Crystal  System  Functional  Remark  Ge 3d5/2 core-level binding energy (CLBE, from the surface's pre-adsorption vacuum level, aligned to one measured peak) [eV]  Ge 3d5/2 CLS relative to the substrate component [eV]
bare Ge(100), with buckled dimers (p(2×2))  surface Ge atom (bonded to 3 Ge, and to In of the adsorbate; 0.2 Å below the adsorbate-free surface's top heavy atom; one of 2 alike) beside the adsorbed product of the step InMe3 → InMe2* + Me*, coverage 0.78 per nm²  PBEsol ΔSCF on r2SCAN+rVV10 geometries  its lab check passed, but had no case like this; a 3p hole stands in for the 3d one; the product may have lower forms  33.37  -0.45